DFT results

compound	case	functional	remark	solution energy (taking up rock-salt CaO and giving off monoclinic ZrO2) [eV per Ca]	change on doping in the vacuum-level step (face near the dopants minus far face) [eV]
M-phase (P21/c) ZrO2 (001) film with 6 layers of metal ions and vacuum on both sides	2×1 cell with bare faces: 1 Ca substituted for Zr, 1 V_O, 54 Å² cell, dopant layer = 2nd cation layer from the surface	PBEsol on r2SCAN+rVV10 geometries	not checked against measurements; includes a move of the O vacancy to the surface	0.327	-1.07